{"formula": "an O vacancy near the interface of amorphous Al2O3 on amorphous InGa3Zn2O8", "case": "4.0 Å into the amorphous Al2O3 from interface 2, at a site bonded to 3 Al", "xc": "TASK", "remark": "one site in one model; one charge is only metastable; the defect moves or rebonds away from this site; a lower structure may be missing; the same calculation in HSE06 missed its lab check", "+2/+1 CTL referenced to the VBM of amorphous InGa3Zn2O8 [eV]": 4.70, "+2/0 CTL referenced to the VBM of amorphous InGa3Zn2O8 [eV]": 3.53}